Task: estimate the TPSSh result for NaAg2TlSe2 (P-3m1).
Answer: computed smallest direct gap 0.516 eV

Q: What does HSE06 give for hexagonal zinc selenide (ε_[1$\bar{1}$00] = -2.25%, uniaxial)?
A: The electron effective mass is 0.13 electron masses.
In experiments on unstrained ZnSe (phase not stated), the electron mass is 0.16 m_e (4.2 K, photoluminescence).

Task: estimate the HSE06 result for cubic ordered FeSi$_{0.25}$Ge$_{0.75}$ (Im$\bar{3}$m) (remark: doubtful: it includes the strain energy of another functional's geometry).
Answer: formation energy 0.50 eV per atom

Task: estimate the BEEF-vdW result for monoclinic NbZnI$_{4}$ (C2/m) (remark: doubtful: it includes the strain energy of another functional's geometry).
Answer: formation energy -0.47 eV per atom

Task: estimate the rVV10 result for trigonal Hf$_{3}$W$_{2}$Se$_{9}$Te (P3m1).
Answer: volume 24.4 Å³ per atom

Task: estimate the evGW0@r2SCAN result for monoclinic calcium disulfide (C2/c).
Answer: computed smallest direct gap 3.264 eV

Task: estimate the GGA-PBEsol result for rhombohedral PbCdSTe (R3m) (P = 0.5 GPa).
Answer: volume 26.0 Å³ per atom

Task: estimate the r²SCAN result for orthorhombic SnVF$_{5}$ (Immm) (ferromagnetic (110) sheets with alternating magnetization).
Answer: largest spin moment on one atom 1.623 μB

Task: estimate the GGA-PBEsol result for B19 VPt (Pmma) (+3.6% uniaxial strain along [100], other dimensions held) (remark: doubtful: the average over energy may be far from the value at the Fermi level itself, and can even change the other way).
Answer: density of states within about 0.2 eV of the Fermi level 1.040 states/eV per atom

Q: What does vdW-DF-C09 give for orthorhombic Ti$_{5}$CrMn$_{6}$ (Immm) (P = 7.5 GPa)?
A: The computed band gap is 0.00 eV.

Q: What does GGA-PBEsol give for monoclinic ordered Ba$_{0.5}$Sr$_{0.25}$Ca$_{0.25}$Se$_{0.75}$S$_{0.25}$ (C2/m) (C2/m ordered phase, 50% dissimilar pairs)?
A: The electron effective mass is 0.39 electron masses.

Q: What does rVV10 give for monoclinic C$_{6}$H$_{8}$N$_{2}$Te$_{2}$ (P2$_{1}$/c) (P = 4.5 GPa)?
A: The volume is 10.3 Å³ per atom.

Task: estimate the r²SCAN result for tetragonal WPtNi$_{6}$ (P4/mmm).
Answer: volume 11.7 Å³ per atom

Task: estimate the HSE06 result for Ta6MoW4Rh (Imm2).
Answer: formation energy -0.24 eV per atom

Q: What does vdW-DF3-opt2 give for tetragonal copper(I) telluride (P4/nmm)?
A: The density of states within about 0.2 eV of the Fermi level is 0.280 states/eV per atom and the energy relative to the C2/m structure is 77.30 meV/atom.

Q: What does GGA-PBEsol give for a 2D form of chromium ditelluride?
A: The density of states within about 0.2 eV of the Fermi level is 0.658 states/eV per atom, the spin polarisation near the Fermi level is 70.98 % and the largest spin moment on one atom is 2.610 μB.